| compound | symmetry | system | measured | functional | N(E) within ~0.2 eV of EF [states/eV per atom] | Fermi-surface average of vF [10⁵ m/s] | DOS spin polarization near EF [%] | highest spin magnetic moment among all atomic sites [μ_B] |
|---|---|---|---|---|---|---|---|---|
| bcc Fe | Im3̄m, No. 229 | ε_[111] = -2.4%, uniaxial | unstrained Fe (bcc, Im-3m): ordered moment 2.2 μB (for Fe, 0 K, neutron diffraction) | TPSS | 0.847 | 4.298 | 44.02 | 2.269 |